DFT results

- NaTlMoCl6 (space group P-31c): r²SCAN+U+rVV10 sizes of spin moments (with spin-orbit coupling, Mo) 1.45 μB